HSE06 predicts that a CsHg2InSe4(100) slab [I222, orthorhombic] (slab thickness = 13.7 Å) has a VBM depth below vacuum of 5.95 eV. r²SCAN gives an isolated sheet of Mn2NiO8 [P-3, trigonal] (2 monolayers) a VBM depth below vacuum of 8.14 eV. r2SCAN+D3(BJ)-ATM gives a CaIrO4(010) slab [P21/c, monoclinic] (slab thickness = 10.3 Å) a VBM depth below vacuum of 5.03 eV. HISS predicts that a layered perovskite Sr2TiO4(100) slab (slab thickness = 7.7 Å) has a VBM depth below vacuum of 5.32 eV. HSEsol+SOC predicts that an anatase-type TaNO(110) slab (slab thickness = 9.7 Å) has a VBM depth below vacuum of 7.08 eV. LDA predicts that a Cd3S2Te(010) slab [Fdd2, orthorhombic] (slab thickness = 12.8 Å) has a VBM depth below vacuum of 5.73 eV. HSE06 gives a K2CdSiTe4(100) slab [I-42m, tetragonal] (slab thickness = 8.5 Å) a VBM depth below vacuum of 5.89 eV. HSE06 predicts that a rhombohedral NdOF(0001) slab (slab thickness = 13.0 Å) has a VBM depth below vacuum of 6.63 eV. r2SCAN+rVV10 predicts that V_I[0] in a sheet of Ca2MnI6 (36 atoms per supercell) has a VBM depth below vacuum of 3.24 eV. r²SCAN gives the (100) surface of Sr2CuGe2O7 [P-421m] (8.3 Å film) a VBM depth below vacuum of 4.44 eV. N12-SX predicts that a HgZn2S3(100) slab [Imm2, orthorhombic] (slab thickness = 3.9 Å) has a VBM depth below vacuum of 6.40 eV. r²SCAN predicts that a Zn2PAt(110) slab [I-42d, tetragonal] (slab thickness = 6.3 Å) has a VBM depth below vacuum of 6.15 eV. LDA predicts that a Mg3BN3(110) slab [P4/mmm, tetragonal] (slab thickness = 8.7 Å) has a VBM depth below vacuum of 4.13 eV. r²SCAN gives an YbCuBi(10-10) slab [P63mc, hexagonal] (slab thickness = 4.0 Å) (remark: doubtful) a VBM depth below vacuum of 3.54 eV. HISS predicts that an ordered Sn0.5Ge0.5O2(110) slab [I41md, tetragonal] (slab thickness = 9.2 Å) has a VBM depth below vacuum of 10.00 eV. r²SCAN predicts that the (100) surface of AcZn2VN4 [I-42m] (13.4 Å film) has a VBM depth below vacuum of 5.17 eV.